[r2SCAN] Si-for-C substitution in the near-interface region of the SiO2/4H-SiC(11-20) stack, in 4H-SiC, 3.8 Å from interface 1, site coordinated by 4 Si (remark: one site in one model; the same calculation in HSE06 missed its lab check): defect effective U parameter centered on charge state +1 = 0.33 eV
[PBEsol on HSE06 geometries] w-aluminum nitride, O–Ti complex (O_N–Ti_Al), charge 0, spin 1, about Cs symmetry, nucleus: Al with 4 N at 1.84 to 1.91 Å, 3.15 Å from the atom with the most spin, mean of 2 alike: spin-up minus spin-down electron count in the atom's Voronoi cell = 0.008 electrons
[r2SCAN] rhombohedral LAO (space group R-3c, rhombohedral), O-site N (N_O), charge +3, C1 symmetry, local vibrational mode: the highest of 3 found about its light atoms (remark: its lab check passed, but had no case like this): vibrational frequency in the harmonic approximation = 918 cm-1, ν̃_harm (¹⁴N → ¹⁵N at the defect's N) = 908 cm-1
[r2SCAN] Ga interstitial near the interface of noncrystalline SiO2 on noncrystalline InGaZnO4 (model 2), d = 2.3 Å from interface 2 into a-SiO2, bonding: 4 O (q = +3), 1 O (q = +1) (remark: one site in one model; not converged with the cell's size; its depth differs with its charge; the same calculation in HSE06 missed its lab check): defect effective U parameter centered on charge state +2 = -0.85 eV
[r2SCAN+rVV10//rev-vdW-DF2] reaction 8 HfN(s) + Hf(N(CH3)2)4(g) → 3 Hf3N4(s) + 2 C(s) + 6 CH4(g) (remark: this method missed its lab check, putting depositions too far uphill): ΔEel for the reaction = -8.28 eV, ΔG at 200 °C with each gas at 1 bar = -11.33 eV, ΔG at 300 °C with each gas at 1 bar = -11.86 eV, ΔG at 400 °C with each gas at 1 bar = -12.38 eV
[r2SCAN] non-crystalline In–Ga–Zn oxide with [In]:[Ga]:[Zn] = 3:1:2, Zn atom (bonded to 3 O; to 4 O without the defect; 1.66 Å from the defect) at an O vacancy (charge 0; the missing O was bonded to 1 In and 2 Zn; nearest metals Zn at 1.7 Å, Zn at 1.8 Å, In at 1.8 Å, In at 3.2 Å and Ga at 3.5 Å) (remark: not checked against measurements; a learned potential made the glass; with the core hole its sign may differ): ΔEB(Zn 1s, initial state) with respect to the pristine-film Zn average = 0.74 eV, change in the atom's initial-state Zn 1s binding energy on introducing the defect = 1.12 eV
[HSE06 ΔSCF on r2SCAN+rVV10 geometries] hydroxylated bixbyite In2O3(111), with 3.4 bridging OH per nm², F atom (bonded to In of the surface; accepting 2 H bonds from O) of reacted HF (split into F (on In) and H (on O)), coverage 0.56 per nm² (remark: not checked against measurements; other products may be lower): EB(F 1s) − EB(F 1s, F bonded to H in HF gas) = -6.60 eV
[BEEF-vdW on rescaled rev-vdW-DF2 geometries] inward diffusion of F at the Al-terminated γ-TiAl(110) surface, indices of the four-atom cell, the most weakly bound atom of an adsorbed layer of 4.4 F atoms/nm² (3 per cell), with the others left on the surface, from its most stable site on the surface to that up to 2.15 Å deep (remark: not checked against measurements; the saddle leads to a state with another adatom moved): overall classical barrier height (ZPE excluded) = 2.61 eV